Simulation summary

compound	case	method	remark	transition-state energy relative to the gas-phase reactant [eV]
*(CH3)2NNH2 → *CH3N(CH2)NH2 + *H on CH3*-precovered Ru(0001), 5.9 CH3* nm⁻²	1.02 nm² surface supercell	r2SCAN+rVV10//rev-vdW-DF2	the same calculation in rev-vdW-DF2 missed its lab check on clean surfaces' barriers; any barrier to entering the layer is left out	-0.64